Within r2SCAN+rVV10, antiperovskite Pr3InN is found to have a real part of the dielectric constant at a wavelength of 633 nm of 4.4 and an imaginary part of the relative permittivity at 633 nm of 32.